{"formula": "zircon-type ZrSiO4", "case": "Zr-site La paired with Si-site P, charge 0, atom: O with 1 P at 1.55 Å and 2 Zr at 2.22 to 2.31 Å, 1.5 Å from the defect", "xc": "PBEsol ΔSCF on r²SCAN geometries", "remark": "such values missed their lab check", "O 1s core-level shift relative to the perfect crystal [eV]": 0.99}
{"formula": "cubic Y2O3", "sg": "Ia-3", "case": "F on O's site next to Zr on Y's site, charge -2, on the Y site with 6 O at 2.25 to 2.33 Å, atom: O with 1 Zr at 2.11 Å and 3 Y at 2.22 to 2.33 Å, 2.1 Å from the defect", "xc": "HSE06 ΔSCF on r²SCAN geometries", "remark": "such values missed their lab check; the ground state's spin is unsure", "O 1s core-level shift relative to the perfect crystal [eV]": -0.39}